We ran harmonic transition-state theory on r2SCAN+rVV10//rev-vdW-DF2 on the reaction Rh(acac)3* → Rh(acac)2* + acac* on Al/Rh-terminated RhAl(110) (acac: acetylacetonate) (remark: the same calculation in rev-vdW-DF2 missed its lab check on barriers; the barrier may be far too high, as the path may not begin at the reactant's lowest pose; DFT didn't follow the whole path) and found that its log10(kf/s⁻¹) at 200 °C is 2.0, its log10(kf/s⁻¹) at 300 °C is 4.2 and its log10(kf/s⁻¹) at 400 °C is 5.8.